{"formula": "(001)-oriented CrSbS3 surface", "sg": "#62", "case": "t_film = 12.5 Å", "xc": "HSE12", "largest local magnetic moment (spin contribution) [Bohr magnetons]": 3.032}
{"formula": "mazorite (Ba3P2O8)", "case": "scandium-for-barium substitution (6-fold site), with 16.7% scandium", "xc": "vdW-DF2", "remark": "doubtful: the cells may differ in a second way, such as a distortion that only some of them made, so their differences needn't come from the stated change", "largest local magnetic moment (spin contribution) [Bohr magnetons]": 0.747}
{"formula": "Tl2MnSnTe4", "sg": "I-42m", "xc": "HISS", "remark": "not the ground state", "largest local magnetic moment (spin contribution) [Bohr magnetons]": 4.704}
{"formula": "ScMnAsO", "sg": "#129", "xc": "HISS", "largest local magnetic moment (spin contribution) [Bohr magnetons]": 4.312}
{"formula": "Hf3VS4Se4", "sg": "#6", "case": "atomically thin sheet, 1 layer thick", "xc": "HSE06+D3(BJ)", "largest local magnetic moment (spin contribution) [Bohr magnetons]": 1.323}
{"formula": "(100)-oriented zircon-type HoVO4 surface", "case": "t_film = 3.6 Å", "xc": "PBEsol", "largest local magnetic moment (spin contribution) [Bohr magnetons]": 3.851}
{"formula": "(11-20)-oriented HNiOCl surface", "sg": "#186", "case": "t_film = 6.6 Å", "xc": "r2SCAN", "largest local magnetic moment (spin contribution) [Bohr magnetons]": 1.654}
{"formula": "Sr2FeO3F", "sg": "#107", "xc": "r2SCAN+rVV10", "largest local magnetic moment (spin contribution) [Bohr magnetons]": 3.780}
{"formula": "RbFeS2O8", "sg": "#147", "xc": "r2SCAN+rVV10", "remark": "not the ground state", "largest local magnetic moment (spin contribution) [Bohr magnetons]": 4.117}
{"formula": "(110)-oriented Cs2NaCrF6 surface", "sg": "#225", "case": "t_film = 6.1 Å", "xc": "HSE06", "largest local magnetic moment (spin contribution) [Bohr magnetons]": 2.546}
{"formula": "(100)-oriented MnAg3S4 surface", "sg": "#121", "case": "t_film = 8.4 Å", "xc": "HSE12s", "largest local magnetic moment (spin contribution) [Bohr magnetons]": 3.848}
{"formula": "(11-20)-oriented BaVF6 surface", "sg": "#166", "case": "t_film = 7.4 Å", "xc": "HISS", "largest local magnetic moment (spin contribution) [Bohr magnetons]": 0.825}
{"formula": "In2Al5As6Sb", "sg": "#8", "case": "neutral vacancy on the arsenic sublattice (site 1 of 6), supercell of 42 atoms", "xc": "r2SCAN", "largest local magnetic moment (spin contribution) [Bohr magnetons]": 0.133}
{"formula": "(010)-oriented VTaO4 surface", "sg": "#14", "case": "t_film = 4.7 Å", "xc": "r2SCAN", "largest local magnetic moment (spin contribution) [Bohr magnetons]": 1.591}
{"formula": "(001)-oriented Rb2CuCl2Br2 surface", "sg": "#64", "case": "t_film = 3.6 Å", "xc": "r2SCAN", "largest local magnetic moment (spin contribution) [Bohr magnetons]": 0.509}
{"formula": "CaCrF5", "sg": "C2/c", "xc": "HSE06", "largest local magnetic moment (spin contribution) [Bohr magnetons]": 2.855}
{"formula": "Hf2Ti2VN5", "sg": "#166", "case": "phosphorus-for-nitrogen substitution (next to 6 Hf), with 6.67% phosphorus", "xc": "PBEsol", "remark": "doubtful", "largest local magnetic moment (spin contribution) [Bohr magnetons]": 0.532}
{"formula": "(11-20)-oriented Ta2NbVN4 surface", "sg": "#187", "case": "t_film = 5.8 Å", "xc": "HSE06", "remark": "doubtful", "largest local magnetic moment (spin contribution) [Bohr magnetons]": 1.750}
{"formula": "VCu3O6", "sg": "Cmc21", "case": "(100) surface, 7.9 Å film", "xc": "HSE06", "largest local magnetic moment (spin contribution) [Bohr magnetons]": 0.780}
{"formula": "Ba3HfFe2O9", "sg": "#164", "xc": "r2SCANh", "largest local magnetic moment (spin contribution) [Bohr magnetons]": 3.672}
{"formula": "Li2ReBr6", "sg": "#162", "xc": "LDA", "remark": "not the ground state", "largest local magnetic moment (spin contribution) [Bohr magnetons]": 2.247}
{"formula": "RuAgCuO4", "sg": "#74", "xc": "HSE06", "remark": "doubtful", "largest local magnetic moment (spin contribution) [Bohr magnetons]": 2.073}
{"formula": "KH8N3", "sg": "#20", "case": "carbon-for-nitrogen substitution (3-fold site), on 1 of 18 sublattice sites", "xc": "r2SCAN", "remark": "doubtful", "largest local magnetic moment (spin contribution) [Bohr magnetons]": 0.216}
{"formula": "wolframite-type GaTaO4", "sg": "#13", "case": "sodium-for-tantalum substitution, on 1 of 8 sublattice sites", "xc": "r2SCAN", "largest local magnetic moment (spin contribution) [Bohr magnetons]": 0.763}